Calculations on Rh(CH₂CHCH₂)₃* dissociation into Rh(CH₂CHCH₂)₂* and CH₂CHCH₂* on the Al/Rh-terminated RhAl(110) surface with r2SCAN+rVV10//rev-vdW-DF2 (remark: this method puts whole depositions too far uphill) yield a reaction energy (each species adsorbed separately) of -2.65 eV.
Calculations on C15 LuRh₂ (space group No. 227) (crystal structure from r2SCAN) with LAK yield a product ρλ of resistivity and mean free path (constant mean free path) of 14.9 ×10⁻¹⁶ Ω m².
Calculations on Pd-Si divacancy in PdSi (space group Pnma) with r2SCAN + transition-state theory with r2SCAN vibrations (remark: this method missed its lab check on diffusion in compounds; a lower path may exist) yield a log10 of the defect's own diffusion coefficient in cm²/s at 300 °C (along b) of -9.3.
Calculations on Al–Sc co-doped polar o-phase HfO₂ (Pca2_1) with Al on 6.25% and Sc on 6.25% of cation sites, compensated by vacancies on 3.12% of O sites (zero stress, single Hf₂₈Al₂Sc₂O₆₂ SQS, homogeneous polarization switching via the tetragonal phase) with PBEsol (remark: not checked against measurements; the tetragonal structure is distorted) yield a switching barrier of 33.0 meV per formula unit, an energy of the reversed state relative to the start, with the dopants left in place of -6.5 meV per formula unit and a spontaneous polarization (half the charge switched along c) of 42.3 μC/cm².
Calculations on the gas-phase dissociative electron attachment e⁻ + Co(O)H2 → CoH2⁻ + O with PBE0-D3(BJ)//ωB97X-D3(BJ) (remark: not checked against measurements; the double hybrid and the other functionals disagree; a species has a lower, rearranged form; the neutral has a lower form) yield a thermochemical threshold energy at 0 K of 1.39 eV.
With HSE06+rVV10 on r2SCAN+rVV10 geometries, we obtain for one Sn atom on a substrate-free 1T-PtSe₂ single layer with an isolated Se vacancy in the upper atomic plane of Se (remark: not checked against measurements; from below, a trap on the path costs more to leave; leaving the opening costs more) a barrier to pass through the sheet from where it lands (from above) of 1.83 eV and a barrier to pass through the sheet from where it lands (from below) of 0.92 eV.
Calculations on dicobalt hexacarbonyl tert-butylacetylene adsorbed on bare monoclinic HfO2(-111) (0.76 intact molecules per nm²) with rev-vdW-DF2//r2SCAN+rVV10 (remark: not checked against measurements; at best metastable, as a reacted form is lower in r2SCAN+rVV10) yield an adsorption energy (negative if bound) of -1.39 eV.
With PBEsol (partly with r2SCAN force constants) + T-matrix and Boltzmann transport, we obtain for Zn on B's site in cubic BAs (space group F-43m) (charge -1, no free-carrier scattering, 1e20 defects/cm³) (remark: the same calculation in r2SCAN missed its lab check on dopants that give free carriers) a mean phonon-defect scattering rate from the mass change alone (1.5 THz) of 0.15 ns⁻¹, a mean phonon-defect scattering rate from the mass change alone (2 THz) of 0.55 ns⁻¹, a mean phonon-defect scattering rate from the mass change alone (3 THz) of 5.0 ns⁻¹, a mean phonon-defect scattering rate from the mass change alone (4 THz) of 34 ns⁻¹, a mean phonon-defect scattering rate from the mass change alone (6 THz) of 16 ns⁻¹ and a mean phonon-defect scattering rate from the mass change alone (8 THz) of 8.8 ns⁻¹.
With ωB97X-D3(BJ), we obtain for the reactant complex of the gas-phase protolysis Rh(Me-amd)(CO)2 + HI → RhI(CO)2 + HMe-amd (singlet; HMe-amd: N,N'-dimethylacetamidine, Me-amd: N,N'-dimethylacetamidinate) an entropy at 298 K and 1 bar relative to the separated reactants of -151.2 J/(mol K), a Rh-H distance (additional bond between the two reactants) of 1.92 Å, a Rh-H Mayer bond order (additional bond between the two reactants) of 0.17 and a total Hirshfeld charge on the first reactant's atoms of 0.14 e.
Calculations on a single Mo adatom on the Co(0001) surface whose outermost layer is one-quarter Ag with r2SCAN+rVV10 (remark: this method missed its lab check on metal adatoms; functionals disagree on its spin; the added element's arrangement is assumed) yield an adsorption energy from the free atom (negative if bound) of -3.632 eV.
Calculations on the gas-phase dissociative ionization e⁻ + GeMe(OH)2 → Ge(OH)2⁺ + CH3 + 2 e⁻ with B2GP-PLYP-D3(BJ)//ωB97X-D3(BJ) (remark: not checked against measurements) yield a thermochemical threshold energy at 0 K of 10.64 eV.
Calculations on the gas-phase DEA channel SbH₂(CH=CH2) + e⁻ → SbH₂⁻ + C₂H₃ with r2SCAN-D4//ωB97X-D3(BJ) (remark: not checked against measurements) yield a thermochemical threshold energy at 0 K of 1.23 eV.